Computed values

- interstitial H near the interface of amorphous Al2O3 on amorphous SiO2, 1.5 Å into the amorphous SiO2 from interface 2, bonded to 1 O at charge +1, bonded to 1 Al at charge -1: DFT (r2SCAN) (remark: one site in one model; one charge is only metastable; the same calculation in HSE06 missed its lab check) (+1/0) charge transition level above the VBM of amorphous Al2O3 4.64 eV